* tantalum (P42/mnm), chromium interstitial migration: r2SCAN meta-GGA Bader charge of Cr (in the lowest state) -0.80 e, magnetic moment of Cr (in the lowest state) 0 μB, relaxation volume (in the lowest state) 13.8 Å³, shortest Cr-Ta distance (in the lowest state) 2.16 Å
* zirconium nitride (Fm-3m), chromium interstitial migration: r2SCAN meta-GGA Bader charge of Cr (in the lowest state) 0.56 e, magnetic moment of Cr (in the lowest state) 0 μB, relaxation volume (in the lowest state) 17.2 Å³, shortest Cr-N distance (in the lowest state) 1.94 Å, shortest Cr-Zr distance (in the lowest state) 2.05 Å